DFT results

- strontium iron antimonide (SrFe4Sb12) (Im-3), Ru replacing Fe, x_Ru = 25%: AM05 total spin magnetic moment of the cell 1.88 μ_B, maximum local spin moment 0.726 μ_B
- AlBN2 (Pmc21), Si substituting for B, 1 in 8: GGA-PBEsol total spin magnetic moment of the cell 1 μ_B, maximum local spin moment 0.101 μ_B
- In2Ga2S3Se (Pm), Pb substituting for In (next to 1 Ga, 2 S and 1 Se), 1 in 8: GGA-PBE total spin magnetic moment of the cell 1 μ_B, maximum local spin moment 0.150 μ_B
- ZnSb2O4 (P42/mbc), Mn substituting for Zn, 1 in 4: GGA-PBE total spin magnetic moment of the cell 5 μ_B, maximum local spin moment 4.048 μ_B
- ZnS (zinc(II) sulfide) (I-4m2), neutral Zn vacancy, -1.2% biaxial strain in the (001) plane, 32-atom supercell: AM05 (remark: doubtful: the moment doesn't fit the electron count, so bands are partly filled on this k-mesh) total spin magnetic moment of the cell 0.874 μ_B, maximum local spin moment 0.085 μ_B
- ordered W0.25Mo0.75S1.5Se0.5 (P-6m2), neutral S on the Mo site (site 2 of 2), 36 atoms per supercell: LDA total spin magnetic moment of the cell 0.002 μ_B, maximum local spin moment 0.001 μ_B
- Y2ScInN4 (R3m), neutral Y vacancy (site 1 of 2), 32-atom cell: GGA-PBEsol (remark: doubtful) total spin magnetic moment of the cell 0.454 μ_B, maximum local spin moment 0.131 μ_B
- barium aluminum titanium oxide (BaAl2TiO6) (R-3), Ge replacing Al, 1/8 substitution: PW91 total spin magnetic moment of the cell 1 μ_B, maximum local spin moment 0.265 μ_B
- ordered Sn0.25Si0.25Ge0.5 (P3m1), Sb replacing Ge (site 1 of 6), 1/18 substitution: GGA-PBE (remark: doubtful) total spin magnetic moment of the cell 0.130 μ_B, maximum local spin moment 0.006 μ_B
- ordered Hf0.25Zr0.5Ti0.25O2 (I-4), neutral Zr vacancy (4-fold site), 24 atoms per supercell: GGA-PBEsol (remark: doubtful: the moment doesn't fit the electron count, so bands are partly filled on this k-mesh) total spin magnetic moment of the cell 0.578 μ_B, maximum local spin moment 0.133 μ_B
- bismuth iron aluminum oxide (BiFe2AlO6) (R3), neutral Al on the Fe site (site 1 of 2), 40 atoms per supercell: GGA-PBE total spin magnetic moment of the cell 5 μ_B, maximum local spin moment 3.781 μ_B
- AsGa6P5 (P3m1), neutral P vacancy (site 2 of 5), 36 atoms per supercell: LDA (remark: doubtful) total spin magnetic moment of the cell 0.433 μ_B, maximum local spin moment 0.080 μ_B
- ordered Hf0.25Zr0.75O2 (P-42m), neutral Zr vacancy (site 2 of 2), 24 atoms per supercell: GGA-PBE total spin magnetic moment of the cell 4 μ_B, maximum local spin moment 0.575 μ_B
- ordered Sc0.5Al0.5N (P3m1), neutral Sc vacancy, 36 atoms per supercell: BLYP total spin magnetic moment of the cell 3.001 μ_B, maximum local spin moment 0.461 μ_B
- Al2NP (Cm), Ge replacing P, biaxially strained by -2.25% in the ordered crystal's own (10-10) plane, 1 out of 8: PBEsol+D3(BJ) (remark: doubtful) total spin magnetic moment of the cell 0.336 μ_B, maximum local spin moment 0.065 μ_B
- C6Si5Sn (P3m1), neutral C self-interstitial, 36 atoms per supercell: GGA-PBEsol (remark: doubtful: the moment doesn't fit the electron count, so bands are partly filled on this k-mesh) total spin magnetic moment of the cell 1.842 μ_B, maximum local spin moment 0.336 μ_B
- ordered Ga0.5Al0.5N (Cm), neutral Ga vacancy (site 2 of 3), 24 atoms per supercell: GGA-PBE (remark: doubtful) total spin magnetic moment of the cell 2.968 μ_B
- ordered MoS0.25Se1.75 (P3m1), neutral Mo vacancy (site 3 of 4), 36 atoms per supercell: LAK (remark: doubtful: the moment doesn't fit the electron count, so bands are partly filled on this k-mesh) total spin magnetic moment of the cell 0.748 μ_B, maximum local spin moment 0.101 μ_B
- SeTeW (P3m1), Bi replacing Te (site 4 of 4), x_Bi = 8.33%: GGA-PBE (remark: doubtful) total spin magnetic moment of the cell 0.000 μ_B, maximum local spin moment 0.000 μ_B
- La2O3 (lanthanum(III) oxide) (P-3m1), N replacing O (6-fold site), -1% (0001) epitaxial strain, dopant fraction 1/18: GGA-PBE total spin magnetic moment of the cell 1 μ_B, maximum local spin moment 0.872 μ_B
- ordered Sn0.75Ge0.25O2 (Pmm2), neutral Sn vacancy (site 6 of 6), 24 atoms per supercell: mBJ total spin magnetic moment of the cell 4 μ_B, maximum local spin moment 0.790 μ_B
- Ba2FeTaO6 (barium iron tantalate) (P4/mmm), N replacing O (next to 1 Ta), x_N = 16.7%: GGA-PBE total spin magnetic moment of the cell 3.428 μ_B, maximum local spin moment 2.663 μ_B
- AsBBa3O3 (P63/mmc), F replacing O, x_F = 16.7%: GGA-PBE (remark: doubtful: the moment doesn't fit the electron count, so bands are partly filled on this k-mesh) total spin magnetic moment of the cell 0.744 μ_B, maximum local spin moment 0.034 μ_B
- yttrium lutetium tantalum oxide (YLuTa2O8) (C2), W replacing Ta (site 1 of 2), 1/4 substitution: SCAN total spin magnetic moment of the cell 1 μ_B, maximum local spin moment 0.732 μ_B